First-principles data

According to DD-PBE0 on HSE06 geometries, N on P's site next to a vacancy of Ga in zinc-blende GaP in F-43m (charge -1, spin 1, about C3v symmetry, nucleus: P with 4 Ga at 2.36 to 2.39 Å, 3.93 Å from the atom with the most spin, mean of 6 alike) (remark: the isotropic part lacks core polarization) has an A_iso(³¹P) of 13.2 MHz and an anisotropic part of the ³¹P hyperfine tensor, (A∥ − a_iso)/2 of 8.16 MHz.
At the r2SCAN on HSE06 geometries level, N on P's site next to P on In's site in zinc-blende InP in F-43m (charge +1, spin 1/2, about C3v symmetry, nucleus: P with 4 In at 2.55 to 2.56 Å, 3.71 Å from the atom with the most spin, mean of 3 alike) (remark: this charge is never the stable one; the isotropic part lacks core polarization) shows an A_iso(³¹P) of 12.5 MHz and an anisotropic part of the ³¹P hyperfine tensor, (A∥ − a_iso)/2 of 9.60 MHz.